Calculated properties

SOGGA gives Y2Ta3NbGe4 [C222] (remark: doubtful: it includes the strain energy of another functional's geometry) a formation energy of -0.6 eV/atom.

PBEsol predicts that MgCd2CuO4 [Cmmm] has a transverse speed of sound in a polycrystal of 2.652 km/s and an elastic Debye temperature of 390.7 K.

rev-vdW-DF2 gives a two-dimensional (2D) nanosheet of Tl2O [R-3m] (4-layer slab) an electron affinity of 4.0 eV.

SCAN+rVV10 predicts that the point defect Li_Ti[0] in LiCu3TiTe4 [P-43m] (36-site supercell, all Δμ = 0 relative to the elemental phases) (remark: doubtful: it includes the strain energy of another functional's geometry) has a formation energy of 2.0 eV.

TM gives a vanadium atom occupying a W lattice site in W2C [Pbcn] (on 1 of 16 sublattice sites) a density of states within about 0.4 eV of the Fermi level of 0.481 states/eV per atom.

MACE-MPA-0 (machine-learned potential) gives BiSb3S6 [P21/m] a volume of 26 Å³/atom.

r²SCAN+SOC gives Cd substituting for Ga (2-fold site) in SrNi2Ga9 [P6/mmm] (1 in 18) (remark: doubtful: it includes the strain energy of another functional's geometry) a substitution energy of 0.6 eV.

HSE06 predicts that the point defect V_U[0] in USbTe [P4/nmm] (24-site supercell, all Δμ = 0 relative to the elemental phases) (remark: doubtful: it includes the strain energy of another functional's geometry) has a formation energy of 3.8 eV.

r²SCAN+rVV10 predicts that Sc4ZrTi6Mn5P8 [Cmm2] (remark: doubtful: it includes the strain energy of another functional's geometry) has an energy of mixing from Sc2Zr3Ti3P4 and Sc2Ti3Mn3P4 in the Pmm2 structure of -32.70 meV/atom.

HISS predicts that the (010) surface of Ga4AlAsSb4 [Cm] (6.4 Å thick film) has a computed smallest direct gap of 1.174 eV.

r²SCAN gives the (100) surface of MgAuCu2 [I4/mmm] (3.9 Å thick film) a density of states within about 0.2 eV of the Fermi level of 0.413 states/eV per atom.

HSE06 predicts that SrCo2O3 [Cmmm] (remark: doubtful) has a computed band gap of 1.9 eV.